DFT results

r2SCAN+rVV10 run on LaF3(0001) surface, ligand transfer F* + BF2Cl → Cl* + BF3, which hands Cl to a top La atom (originally bonded to 9 F), 1.33 nm² slab cell finished: length of the new Cl-La bond in the product = 3.11 Å